First-principles data

methylated a-SiO2 (SiOCH model) with 2.8 Si-CH3 and 1.4 OH per nm², reaction C6H15Si* + H2 → C6H16Si + H* at a full inhibitor layer of butyl(dimethylamino)dimethylsilane (bound by SiMe2(nBu)(NMe2) + H* → SiC6H15* + C2H7N; 0.7 per nm²), 1.45 nm² periodic slab, gas held at 10 Pa by transition-state theory on HSE06-D3(BJ)//r2SCAN+rVV10 (remark: r2SCAN+rVV10 missed its lab check on layers' densities and losses; one patch of a glass that a learned potential made; the slab may have a lower form) → Arrhenius activation energy of the reaction from the adsorbed state (250 °C) 2.58 eV, log10 of the rate constant of the reaction from the adsorbed state in s⁻¹ (250 °C) -16.7, log10 of the reverse rate constant in s⁻¹ (250 °C) -2.3, Arrhenius activation energy of desorption of the gaseous product (250 °C) 0.59 eV, log10 of the rate constant of desorption of the gaseous product in s⁻¹ (250 °C) 11.9, log10 of the reaction probability per collision (250 °C) -27.7
a-Si3N4 slab terminated by NH2 (4.3 nm⁻²) and NH (4.3 nm⁻²), reaction N-H* + Ru(tmm)(CO)3 → N-Ru(CO)3(tmm·H)* (Ru(tmm)(CO)3 = tricarbonyl(trimethylenemethane)ruthenium) at a full inhibitor layer of benzenethiol (bound by PhSH + NH2* → C6H5S* + NH3; 3.4 per nm²), less one molecule per cell,, 1.16 nm² periodic slab, gas held at 10 Pa by transition-state theory on r2SCAN+rVV10 (remark: not checked against measurements; its edge-sharing tetrahedra may be unusually reactive; one patch of a glass that a learned potential made; the slab has a lower form; with estimated vibrations) → Arrhenius activation energy of the reaction from the adsorbed state (250 °C) 1.38 eV, log10 of the prefactor of the reaction from the adsorbed state in s⁻¹ (250 °C) 13.2, log10 of the rate constant of the reaction from the adsorbed state in s⁻¹ (250 °C) -0.2, log10 of the reverse rate constant in s⁻¹ (250 °C) 5.6, log10 of the forward rate per site in s⁻¹, ignoring the reverse reaction (250 °C) -9.6